Computed values

compound; symmetry; functional; result
C18H20MnN4O8; P-1; r²SCAN+rVV10; "avg. Bader vol. (N) 14.8 Å^3; avg. Bader vol. (H) 4.9 Å^3; avg. Bader vol. (Mn) 9.8 Å^3; avg. Bader vol. (C) 8.6 Å^3; avg. Bader vol. (O) 17.4 Å^3"
mercury niobium fluoride (Hg2NbF6); P-31m, No. 162; r²SCAN+rVV10; "avg. Bader vol. (Hg) 26.4 Å^3; avg. Bader vol. (Nb) 8.5 Å^3; avg. Bader vol. (F) 14.0 Å^3"
yttrium vanadium antimonide (YVSb3); Pbcm, No. 57; DFT-r2SCAN; "avg. Bader vol. (Y) 16.6 Å^3; avg. Bader vol. (V) 12.7 Å^3; avg. Bader vol. (Sb) 30.7 Å^3"
TiRuOsGe; F-43m; DFT-r2SCAN; "avg. Bader vol. (Ti) 8.5 Å^3; avg. Bader vol. (Ru) 16.1 Å^3; avg. Bader vol. (Os) 18.6 Å^3; avg. Bader vol. (Ge) 12.5 Å^3"
titanium nickel phosphide (Ti2NiP2); P6_3/mmc, No. 194; DFT-r2SCAN; "avg. Bader vol. (Ti) 9.7 Å^3; avg. Bader vol. (Ni) 11.7 Å^3; avg. Bader vol. (P) 19.1 Å^3"
calcium silver chloride (CaAgCl3); C2/m, No. 12; r²SCAN+rVV10; "avg. Bader vol. (Ag) 21.4 Å^3; avg. Bader vol. (Ca) 13.1 Å^3; avg. Bader vol. (Cl) 31.3 Å^3"
K2Ca3Si3O10; C2/c; DFT-r2SCAN; "avg. Bader vol. (K) 17.1 Å^3; avg. Bader vol. (Ca) 12.0 Å^3; avg. Bader vol. (Si) 2.8 Å^3; avg. Bader vol. (O) 15.9 Å^3"
Pd7ZnP2Te2; I4/mmm, No. 139; DFT-r2SCAN; "avg. Bader vol. (Pd) 17.2 Å^3; avg. Bader vol. (Zn) 11.7 Å^3; avg. Bader vol. (P) 16.3 Å^3; avg. Bader vol. (Te) 26.1 Å^3"
Li2Sr2Al(PO4)3; P2_1/c, No. 14; DFT-r2SCAN; "avg. Bader vol. (Li) 3.0 Å^3; avg. Bader vol. (Sr) 16.8 Å^3; avg. Bader vol. (Al) 3.2 Å^3; avg. Bader vol. (P) 2.8 Å^3; avg. Bader vol. (O) 15.2 Å^3"
La4RuAl intermetallic; C2/c, No. 15; DFT-r2SCAN; "avg. Bader vol. (La) 29.3 Å^3; avg. Bader vol. (Ru) 26.3 Å^3; avg. Bader vol. (Al) 38.2 Å^3"
Y2IrCuGa4 intermetallic; Amm2, No. 38; DFT-r2SCAN; "avg. Bader vol. (Y) 15.3 Å^3; avg. Bader vol. (Ir) 24.4 Å^3; avg. Bader vol. (Cu) 16.7 Å^3; avg. Bader vol. (Ga) 17.9 Å^3"
Ti4Ni5Cu intermetallic; P4/mmm, No. 123; DFT-r2SCAN; "avg. Bader vol. (Ti) 9.9 Å^3; avg. Bader vol. (Ni) 15.4 Å^3; avg. Bader vol. (Cu) 11.9 Å^3"
strontium titanium niobium oxide (SrTi2Nb2O6); P4/mmm, No. 123; r²SCAN+U; "avg. Bader vol. (Sr) 16.5 Å^3; avg. Bader vol. (Ti) 8.1 Å^3; avg. Bader vol. (Nb) 13.9 Å^3; avg. Bader vol. (O) 12.3 Å^3"
niobium sulfide (Nb5S8); P312, No. 149; r²SCAN+rVV10; "avg. Bader vol. (Nb) 13.3 Å^3; avg. Bader vol. (S) 21.8 Å^3"
NbMnNi2 intermetallic; P4/mmm, No. 123; DFT-r2SCAN; "avg. Bader vol. (Nb) 13.2 Å^3; avg. Bader vol. (Mn) 11.5 Å^3; avg. Bader vol. (Ni) 12.9 Å^3"
MnSbO4; Pbcn, No. 60; r²SCAN+U; "avg. Bader vol. (Mn) 8.0 Å^3; avg. Bader vol. (Sb) 8.9 Å^3; avg. Bader vol. (O) 12.5 Å^3"
YZnGa3 intermetallic; C2, No. 5; DFT-r2SCAN; "avg. Bader vol. (Y) 17.1 Å^3; avg. Bader vol. (Zn) 16.6 Å^3; avg. Bader vol. (Ga) 19.5 Å^3"
lanthanum nickel palladium phosphide (La2Ni3PdP4); P-4m2, No. 115; DFT-r2SCAN; "avg. Bader vol. (La) 19.3 Å^3; avg. Bader vol. (Ni) 12.2 Å^3; avg. Bader vol. (Pd) 16.6 Å^3; avg. Bader vol. (P) 17.2 Å^3"
yttrium scandium indium telluride (Y2ScIn3Te6); C2/m, No. 12; r²SCAN+rVV10; "avg. Bader vol. (Y) 16.6 Å^3; avg. Bader vol. (Sc) 12.3 Å^3; avg. Bader vol. (In) 29.0 Å^3; avg. Bader vol. (Te) 42.3 Å^3"
cesium calcium cadmium iodide (Cs2CaCdI6); P-3m1, No. 164; r²SCAN+rVV10; "avg. Bader vol. (Cs) 43.1 Å^3; avg. Bader vol. (Ca) 13.9 Å^3; avg. Bader vol. (Cd) 18.4 Å^3; avg. Bader vol. (I) 51.6 Å^3"
Zr4Rh2N; Fd-3m; DFT-r2SCAN; "avg. Bader vol. (Zr) 14.3 Å^3; avg. Bader vol. (Rh) 24.7 Å^3; avg. Bader vol. (N) 12.4 Å^3"
Ca2PtAl3; P63/mmc; DFT-r2SCAN; "avg. Bader vol. (Ca) 13.8 Å^3; avg. Bader vol. (Pt) 37.5 Å^3; avg. Bader vol. (Al) 17.8 Å^3"
titanium chromium antimonide (TiCrSb); Pnma, No. 62; DFT-r2SCAN; "avg. Bader vol. (Ti) 12.7 Å^3; avg. Bader vol. (Cr) 14.2 Å^3; avg. Bader vol. (Sb) 28.0 Å^3"
Ce3Mg2Pt3Ga intermetallic; Amm2, No. 38; DFT-r2SCAN; "avg. Bader vol. (Ce) 21.3 Å^3; avg. Bader vol. (Mg) 7.5 Å^3; avg. Bader vol. (Pt) 33.6 Å^3; avg. Bader vol. (Ga) 18.6 Å^3"
palladium antimonide (Pd5Sb2); C2/m, No. 12; DFT-r2SCAN; "avg. Bader vol. (Pd) 16.7 Å^3; avg. Bader vol. (Sb) 17.7 Å^3"
defect chalcopyrite HgGa2Se4; -; r²SCAN+rVV10; "avg. Bader vol. (Hg) 25.8 Å^3; avg. Bader vol. (Ga) 14.6 Å^3; avg. Bader vol. (Se) 30.9 Å^3"
Ti7Sn4 intermetallic; R-3m, No. 166; DFT-r2SCAN; "avg. Bader vol. (Ti) 13.5 Å^3; avg. Bader vol. (Sn) 29.2 Å^3"
chromium iron silicide (CrFe14Si); Cmmm, No. 65; DFT-r2SCAN; "avg. Bader vol. (Cr) 10.8 Å^3; avg. Bader vol. (Fe) 11.6 Å^3; avg. Bader vol. (Si) 13.9 Å^3"
Mg3Fe2Si3O12 garnet; -; r²SCAN+U; "avg. Bader vol. (Mg) 5.1 Å^3; avg. Bader vol. (Fe) 7.1 Å^3; avg. Bader vol. (Si) 2.8 Å^3; avg. Bader vol. (O) 13.4 Å^3"
Y6BiAs3P2; C2/m, No. 12; r²SCAN+rVV10; "avg. Bader vol. (Y) 15.7 Å^3; avg. Bader vol. (Bi) 39.1 Å^3; avg. Bader vol. (As) 33.8 Å^3; avg. Bader vol. (P) 32.5 Å^3"
Fe2P2O7; P2_1/c, No. 14; r²SCAN+U; "avg. Bader vol. (Fe) 10.5 Å^3; avg. Bader vol. (P) 2.7 Å^3; avg. Bader vol. (O) 14.0 Å^3"
Rb2TiPoSe2; C2/m; r²SCAN+rVV10; "avg. Bader vol. (Rb) 30.6 Å^3; avg. Bader vol. (Ti) 11.9 Å^3; avg. Bader vol. (Po) 59.5 Å^3; avg. Bader vol. (Se) 45.2 Å^3"